Computed values

1. TiMoN2 (P6_3/mmc, no. 194), at 16 GPa: GGA-PBEsol volume per atom 9.2 A^3/atom